## Ge2Si5 [Imma]
DFT (PBE) results
calculated smallest direct gap: 0.401 eV